Computed values

At the rev-vdW-DF2 level, chd adsorbed on Ru(0001) precovered with 1.9 (EtCp) per nm² (1.59 nm² cell, chd: 1,3-cyclohexadiene) shows a sum of net atomic Bader charges over the adsorbate of -0.45 e, an adsorption-induced work function change of -0.25 eV and a highest harmonic vibrational frequency of the adsorbate of 3035 1/cm.